First-principles data

amorphous SiO2 with a surface OH density of 4.1 nm⁻², band of the wag of CH2 bonded to two C (mixed with the C-C stretch of CH bonded to two C and Ru; bend of CH bonded to two C and Ru; one mode per cell) at the reacting site before the step O-H* + O-Ru(EtCp)* → (O)2Ru* + EtCpH (earlier: Ru(EtCp)(dmpd) binds at O-H and loses dmpd as Hdmpd; dmpd = 2,4-dimethylpentadienyl), 1.5 nm² surface cell by PBEsol (remark: not checked against measurements; one small patch, and a learned potential made the glass) => I_IR per cell (E ⊥ surface) 0.4 km/mol